DFT results

Within PBEsol, ordered Hg0.2Zn0.8S0.2Te0.8 (Imm2, no. 44) is found to have a ΔEf of -0.39 eV/atom.
Within r2SCAN+rVV10, cobalt on the nickel site in Rh7Ni2 (P-31m, no. 162) (1 of 6 replaced) is found to have a density of states N(E) averaged over approximately EF ± 0.4 eV of 1.287 states/eV per atom, a spin polarization near the Fermi level of -0.38 %, a cell spin magnetic moment of 13.93 Bohr magnetons and a maximum local spin moment of 2.231 Bohr magnetons.
Within r2SCAN, ordered NbW0.2Mo0.8 (P4/mmm, no. 123) is found to have a V/N of 16.7 Å3/atom.
Bismuth on the hafnium site in ordered Hf0.2Ti0.8N (I4/mmm, no. 139) (1 of 5 replaced) was studied in r2SCAN+SOC (remark: doubtful: it includes the strain energy of another functional's geometry), where its energy of substitution equals 9.78 eV.
Within PBEsol, ScCo4Sb2(100) surface (P4_2/mnm, no. 136) (10.9 Å thin film) is found to have a net magnetization of 0.74 μ_B/atom.
The (11-20) surface of wurtzite GaP (P63mc) (7.7 Å film) was studied in rVV10 (remark: doubtful: it includes the strain energy of another functional's geometry), where its surface energy γ equals 0.84 J m⁻². In the lab, GaP (zinc-blende, F-43m) shows a surface energy of 1.9 J/m² ((110) face).
TaAs2(010) surface (C2/m, no. 12) (10.1 Å thin film) was studied in r2SCAN, where its calculated bandgap energy equals 0.00 eV.
A neutral Ru-on-Nb antisite in NbRuNiAl (I-4m2) (32-atom cell) was studied in PBEsol, where its density of states N(E) averaged over approximately EF ± 0.4 eV equals 0.644 states/eV per atom.
Within HSE06, neutral antisite silver on the cesium sublattice in Cs2LuAgCl6 (Fm-3m, no. 225) (40-atom host supercell) is found to have a calculated largest energy gap near the Fermi level of 4.809 eV and a calculated HOMO-LUMO gap of 4.809 eV.
Within mBEEF, lanthanum on the scandium site (14-fold site) in Sc3VRu4 (P4/mmm, no. 123) (1 of 12 replaced) (remark: doubtful: it includes the strain energy of another functional's geometry) is found to have an energy of substitution of 1.71 eV.
Within PBEsol+D3(BJ), BaHgAsF(100) surface (P4/nmm, no. 129) (8.9 Å thin film) is found to have a surface energy γ of 1.09 J m⁻².
Within r2SCAN+D4, InAlTe3(001) surface (P2_1/c, no. 14) (11.1 Å thin film) is found to have an E_vac − E_VBM of 5.43 eV.
Mg3VO4 (Cmmm, no. 65) was studied in TASK, where its calculated largest energy gap near the Fermi level equals 2.700 eV and its calculated HOMO-LUMO gap equals 2.700 eV.
Within r2SCAN+rVV10, an ultrathin sheet of NbMn2S6 (C2/m, no. 12) (1 layer thick) (remark: doubtful: it includes the strain energy of another functional's geometry) is found to have a ΔEf of -0.92 eV/atom.
ZrCuAl(11-20) surface (P-6m2, no. 187) (8.4 Å thin film) was studied in WC, where its vacuum work function equals 3.89 eV.
Ga substituting for Zn in AgZn2AlS4 (I-42m) (1 in 8) was studied in r2SCAN+rVV10, where its energy of substitution equals 1.72 eV.
Within SOGGA, a neutral cobalt-site vacancy in CoPt6Ni5 (P4/mmm, no. 123) (48 atoms per supercell, pure elements as reference) (remark: doubtful: it includes the strain energy of another functional's geometry) is found to have a defect formation enthalpy ΔHf of 1.47 eV.
TaCuZn2(110) surface (P4mm, no. 99) (7.9 Å thin film) was studied in HISS+SOC, where its vacuum work function equals 4.36 eV.
The (001) surface of AgIn4 (I4/m) (7.3 Å film) was studied in PET-OMat-S (machine-learned potential) (remark: doubtful: the cell's symmetry or starting geometry may have kept it from a lower structure), where its surface energy γ equals 0.24 J m⁻².
Within MVS, the (100) surface of RhPt8Pd2 (C2/m) (13.6 Å film) is found to have a density of states N(E) averaged over approximately EF ± 0.2 eV of 1.606 states/eV per atom.
Within HISS, phosphorus on the antimony site (next to 3 Ni, 1 Rh and 6 Ti) in Ti2RhNiSb2 (R3m, no. 160) (1 of 8 replaced) is found to have a spin polarization near the Fermi level of 42.66 %, a cell spin magnetic moment of 4 Bohr magnetons and a maximum local spin moment of 0.987 Bohr magnetons.
Tin on the gallium site in Fe5Ga2Al (I4/mmm, no. 139) (dopant: Sn, 25%) was studied in PBEsol, where its unit cell dimension a equals 4.106 Å, its lattice constant c equals 11.23 Å, its average distance from the impurity site to the 14 nearest atoms equals 2.697 Å and its lattice volume change on a per-atom basis equals 3.001 %.
Lithium on the indium site in monoclinic InNbO4 (1 of 8 replaced) was studied in LDA (remark: doubtful: it includes the strain energy of another functional's geometry), where its energy of substitution equals 4.52 eV.
Within SevenNet-l3i5+D3(BJ) (machine-learned potential), Ca8Bi3AsO2 (Amm2, no. 38) is found to have a S-wave velocity of the polycrystalline material of 1.796 km s⁻¹ and an elastic-constant Debye temperature TD of 205.0 K.